Calculated properties

Task: estimate the DFT-PBEsol result for La2RhIn4Ge2 in I4/mmm.
Answer: volume per atom 23.6 A^3/atom

Task: estimate the MACE-MPA-0 (machine-learned potential) result for Au1 Co6 In4 Pd1 in P3m1 (remark: without LO-TO splitting).
Answer: highest Γ-point phonon frequency 216 1/cm

Task: estimate the optB88-vdW result for ordered GeS₀.₅Te₀.₅ in R3m (remark: without LO-TO splitting).
Answer: highest Γ-point phonon frequency 220 1/cm

Task: estimate the DFT (r2SCAN) result for Cr1 Rh5 in P4/mmm (-1.2% uniaxial strain along [100]).
Answer: lattice constant c 11.33 Å, ρ_calc 11.79 g/cm³, average nearest-neighbour interatomic distance 2.600 Å, shortest Cr–X distance (X in the first shell) 2.564 Å, maximum distance from Cr to its first-shell neighbors 2.671 Å and avg. transverse strain εT 0.292 %

Task: estimate the EAM (force field) result for Mo1 Ta7 in R-3m (+2.4% uniaxial strain along [1-100]).
Answer: volume per atom 17.8 A^3/atom

Q: What does DFT (r2SCAN) give for ordered Hf₀.₅Ti₀.₅CoB₃ in C2/m?
A: The lattice parameter a is 17.60 Å, the b lattice parameter is 3.218 Å, the lattice constant c is 6.103 Å, the ρ_calc is 7.863 g/cm³, the average nearest-neighbour interatomic distance is 1.931 Å and the lattice angle β of the conventional cell is 90.01 °.

Task: estimate the HSE12s result for perovskite YScO₃ (-3% uniaxial strain along [001], other dimensions held).
Answer: calculated E_gap 6.81 eV
In the lab, YScO3 (phase not stated) shows a band gap of 5.8 eV (film, co-sputtered on Ge).

Q: What does DFT-PBEsol give for V5CrFe4 in P4/mmm (remark: doubtful)?
A: The VRH shear modulus G is 77.83 GPa, the Hill-averaged Young's modulus is 210.9 GPa, the stiffness matrix element C11 is 352.2 GPa, the stiffness matrix element C12 is 184.0 GPa, the stiffness matrix element C13 is 193.1 GPa and the stiffness matrix element C33 is 336.4 GPa.